Simulation summary

WC run on CaCuSe2 [No. 123] finished: minimum optical phonon frequency ω_min at the Γ point (imaginary modes negative) = -75.32 cm^-1